Calculated properties

Formula	Symmetry	Functional	Result
GaLa2Ge	Amm2	DFT-r2SCAN	elastic tensor component C11 113 GPa; elastic tensor component C12 35.0 GPa; elastic tensor component C13 25.7 GPa; elastic tensor component C22 106 GPa; elastic tensor component C23 40.3 GPa; elastic tensor component C33 114 GPa
Mg5Ga5Al2	C2/m	DFT-r2SCAN	elastic tensor component C46 2.2 GPa
PdNbGe	Pnma	DFT-r2SCAN	elastic tensor component C11 258 GPa; elastic tensor component C12 172 GPa; elastic tensor component C13 113 GPa; elastic tensor component C22 247 GPa; elastic tensor component C23 177 GPa; elastic tensor component C33 277 GPa
Y4Pd2InGe4	C2/m	DFT-r2SCAN	elastic tensor component C46 8.6 GPa
La3AsP2	I4/mmm	r2SCAN+rVV10	elastic tensor component C11 135 GPa; elastic tensor component C12 64.5 GPa; elastic tensor component C13 27.3 GPa; elastic tensor component C33 174 GPa; elastic tensor component C44 35.1 GPa; elastic tensor component C66 72.8 GPa
PdCoV	C2/m	DFT-r2SCAN	elastic tensor component C44 112 GPa; elastic tensor component C55 73.0 GPa; elastic tensor component C66 98.1 GPa; elastic tensor component C15 -14.1 GPa; elastic tensor component C25 -8.4 GPa; elastic tensor component C35 19.6 GPa
Ni2InGe	P21/m	DFT-r2SCAN	elastic tensor component C11 184 GPa; elastic tensor component C12 106 GPa; elastic tensor component C13 109 GPa; elastic tensor component C22 216 GPa; elastic tensor component C23 70.9 GPa; elastic tensor component C33 169 GPa
Sn2IrLa	Cmcm	DFT-r2SCAN	elastic tensor component C44 25.7 GPa; elastic tensor component C55 80.7 GPa; elastic tensor component C66 29.1 GPa